compound	symmetry	system	theory	remark	result
WC-type CMo	-	Pd-for-Mo substitution, 1 out of 18	DFT (PBEsol)	-	substitution energy 3.3 eV
Ba6PdSr2	Fm-3m	-	SevenNet-l3i5 (machine-learned potential)	without LO-TO splitting	highest zone-center phonon 115 cm-1
B2 PdAl	Pm-3m	Hf substituting for Pd, 1 in 16	r²SCAN+SOC	doubtful	substitution energy 2.4 eV
Ga2Ni2Sr (010)	Fddd	7.8 Å thick layer	r²SCAN+rVV10	-	work function 3.6 eV